Computed values

Compound & System & Method & Remark & Result \\
\hline
a-SiO2 surface with 4.1 Si-CH3 moieties per nm² & one impact of a neutral 25 eV Kr atom, incident along the normal, on a line that passes 0.98 Å from H 1.2 Å above the top and 1.54 Å from H 1.4 Å above the top, slab temperature 0 K, depth below the host's uppermost atom (above it counts as negative) & r²SCAN molecular dynamics & the total energy wasn't well conserved; one trajectory, not a mean; a learned potential made the glass & ΔE_pot at 50.8 fs 7.54 eV; ΔE_pot at 64.5 fs 10.86 eV; ΔE_pot at 174.6 fs 9.08 eV; ΔE_pot at 349.4 fs 8.45 eV; ΔE_pot at 489.4 fs 7.33 eV; ΔE_pot at 668.7 fs 4.43 eV \\
(100)-oriented Si slab with a 2×1 reconstruction and every dimer atom singly terminated by F & one impact of a neutral 75 eV Ar atom, normally incident, offset 0.1 Å from the centre of the widest interatomic gap at the top, straight-line path 1.89 Å from one Si 1.2 Å below the top and 0.15 Å from a second Si 2.5 Å below the top, Ts = 0 K, depth positive into the host from its highest atom, negative above & r²SCAN molecular dynamics & one trajectory, not a mean & ΔE_pot at 21.3 fs 8.92 eV; ΔE_pot at 25.1 fs 24.25 eV; ΔE_pot at 26.9 fs 35.10 eV; ΔE_pot at 87.1 fs 22.09 eV; ΔE_pot at 211.9 fs 17.08 eV; ΔE_pot at 336.9 fs 15.62 eV \\